Cu_Co in Co in Fm-3m, no. 225 (108 atoms in the defect-free supercell) was studied in DFT (r2SCAN), where its magnetic moment of Cu equals 0.03 μB.